Simulation summary

We ran r2SCAN on lanthanum platinum copper germanide (La₂PtCu₃Ge₄) in P4̄m2 and found that its CIELAB lightness L* is 77, its CIE 1976 a* coordinate is -4, its CIELAB b* is 3 and its C* is 5.

When the Ca-Mg-Al compound CaMg₇Al₅ in Imm2 is calculated with r2SCAN, the calculated energy gap is 0.0 eV.

When Ce₃LaO₄Se₃ in Amm2 is calculated with r2SCAN, the atomic volume is 21 Å3/atom.

When the Sr-Tl compound SrTl₂ in P6₃/mmc is calculated with r2SCAN, the elastic constant C11 is 65.5 GPa, the elastic constant C12 is 35.1 GPa, the elastic constant C13 is 15.4 GPa, the elastic constant C33 is 49.5 GPa and the elastic constant C44 is 27.9 GPa.

When AuGeSe3 in C2/m is calculated with r2SCAN+rVV10, the E_form is -0.1 eV per atom.

We ran r2SCAN on Ni₂Ge₃S₃ in R3̄ and found that its Js is 0.13 T and its spin polarisation P(EF) is -46 %.

When barium nickel phosphide (BaNi₃P₃) in Pm3̄n is calculated with r2SCAN, the Re εr at 633 nm wavelength is -13 and the Im(ε) at 633 nm is 10.

When the Mg-Rh-Ag-In compound Mg₃Rh₂AgIn₃ in P6̄2m is calculated with r2SCAN, the number of 4d electrons per rhodium atom in filled states is 8.6, the occupied Rh 4d band center relative to the Fermi level is -2.13 eV, the number of 4d electrons per silver atom in filled states is 9.8, the occupied Ag 4d band center relative to the Fermi level is -5.73 eV, the number of 5s electrons per indium atom in filled states is 1.3 and the occupied In 5s band center relative to the Fermi level is -6.07 eV.